Computed values

| Compound | Space group | System | Functional | Remark | Result |
|---|---|---|---|---|---|
| bare Mo(110) | - | Ti atom (bonded to 4 N, and to Mo of the surface) of intact adsorbed Ti(NMe2)4, coverage 0.89 per nm² | PBEsol ΔSCF on r²SCAN+rVV10 geometries | its lab check passed, but had no case like this; its calibration, in a metal, may not carry over; less sure for a transition metal in a compound | Fermi-referenced Ti 2p3/2 XPS binding energy calibrated to a single measured peak 454.73 eV |
| F-doped amorphous In-Ga-O (one F_O, In:Ga = 3:1) | - | O site originally coordinated by three In atoms at 2.06, 2.07 and 2.10 Å | HISS | a learned potential made the glass; not checked against measurements; one site in one model | ΔE for filling V_O with ½F2 (q = 0 → +1, EF = E_CBM, negative if favorable) -4.87 eV; ΔE for filling V_O with ½F2 (q = +2 → +1, EF = E_CBM, negative if favorable) -4.79 eV |
| amorphous layers of HfO2 and SiO2 between TiN(001) contacts with 1.7 × 10¹⁴ cm⁻² of additional oxygen | - | O atom (bonded to 1 Al at 1.86 Å and 2 Hf at 2.07 to 2.09 Å; bonded to the added Al; 1.9 Å into the amorphous HfO2 from the electrode's outer plane) at Al on Ti's site (in the electrode's outer plane against the amorphous HfO2) in a stack | LAK ΔSCF on r²SCAN geometries | atoms' shifts narrowly missed their lab check; one small model of the interface; the oxide's binding energies are probably too high | XPS binding energy of O 1s with respect to the Fermi level, calibrated to a single experimental line 530.80 eV |
| bare W(110) slab | - | reaction HfCp(NMe2)3 → Hf(C5H5)(NMe2)2* + NMe2* (HfCp(NMe2)3 = (cyclopentadienyl)tris(dimethylamido)hafnium) at a full inhibitor layer of pyrrole (bound by pyrrole → C4H4N* + ½ H2; 4.7 per nm²), 1.48 nm² supercell, gas pressure 10 Pa | transition-state theory on rev-vdW-DF2//r²SCAN+rVV10 | not checked against measurements; a structure isn't fully relaxed; from a constrained structure, not a true saddle; the final products' energy is unknown; with estimated vibrations | log10 of the net turnover frequency in s⁻¹ at 150 °C, neglecting competing reactions -60.1; log10 of the net turnover frequency in s⁻¹ at 250 °C, neglecting competing reactions -50.0; log10 of the net turnover frequency in s⁻¹ at 350 °C, neglecting competing reactions -43.1 |
| amorphous InGaZnO4 with a low mass density of 4.75 g cm⁻³ | - | O atom (bonded to 1 In, 1 Ga and 1 Zn; 2.91 Å from the defect) at an O vacancy holding two H (charge +2; as one H on metal and a hydroxyl; the missing O was bonded to 2 In, 1 Ga and 1 Zn; nearest metals Ga at 1.9 Å, In at 2.2 Å, In at 2.6 Å, Zn at 2.6 Å and Zn at 3.5 Å) | HSE06 on r²SCAN geometries | such values missed their lab check; a learned potential made the glass | C_Q(¹⁷O) 6.57 MHz |
| loss of one H atom from adsorbed CHOH to the Co/Si-terminated CoSi2(110) surface, leaving COH* and H* | - | - | r²SCAN+rVV10//rev-vdW-DF2 | the same calculation in rev-vdW-DF2 missed its lab check | Ea from the adsorbed reactant 1.02 eV |
| SiH2Cl2 on clean Pd(111) | - | coverage 0.95 per nm², reacted: split into SiCl2 (on Pd) and 2 × H (on Pd), 2 Si-H bonds opened | r²SCAN+rVV10 | - | total Bader charge on the initial adsorbate atoms 0.53 e; work function change upon adsorption 0.11 eV |
| adsorbed CF4 on Co(0001) | - | - | detailed balance with unit sticking on rev-vdW-DF2 | this method missed its lab check on binding energies | log10 of the desorption rate constant in s⁻¹ at 200 °C 13.5; log10 of the desorption rate constant in s⁻¹ at 300 °C 13.6; log10 of the desorption rate constant in s⁻¹ at 400 °C 13.6 |
| gaseous WHCl⁻ | - | sextet, anion of: chlorohydridotungsten | ωB97X-D3(BJ) | - | W–H distance 1.827 angstrom; W–Cl distance 2.463 angstrom; Cl-W-H bond angle 180 deg |
| N-doped amorphous In-Zn-O (one N_O, In:Zn = 1:3) | - | O site, originally CN = 4 with r(Zn–O) = 1.99, 2.02 Å and r(In–O) = 2.13, 2.30 Å | HISS | a learned potential made the glass; not checked against measurements, and a related check on crystals missed; a single hole may be bound too weakly; one site in one model | effective Hubbard correlation energy U of the defect 0.12 eV |
| hydroxylated m-HfO2(-111) surface (OH coverage: 2.3 nm⁻² terminal, 2.3 nm⁻² bridging) | - | band of the antisymmetric deformation of CH3 bonded to N (4 modes per cell) at the reacting site after the step O-H* + SiMe2(NMe2)2 → O-SiMe2(NMe2)* + HNMe2, lateral cell size 1.3 nm² | DFT-PBEsol | not checked against measurements; the product may have lower forms | integrated IR absorption intensity per cell, polarised along the surface normal 16 km/mol |
| alpha-Al2O3 | #167 | H at an interstitial site next to an Al monovacancy, charge -1, spin 1/2, about C1 symmetry, nucleus: Al with 6 O at 1.75 to 2.08 Å, 1.94 Å from the atom with the most spin | DD-PBE0 on HSE06 geometries | the isotropic part lacks core polarization | ²⁷Al isotropic hyperfine coupling constant -15.3 MHz; b(²⁷Al) = (A∥ − A_iso)/2 1.28 MHz |